{"formula": "amorphous Ga-Zn-O with Ga:Zn = 2:1", "case": "Zn atom (bonded to 4 O at 1.92 to 2.10 Å), undefected host, quenched structure no. 1", "xc": "r²SCAN", "remark": "such values missed their lab check; a learned potential made the glass", "QCC C_Q for Zn-67 [MHz]": -25.2, "EFG asymmetry parameter η": 0.86}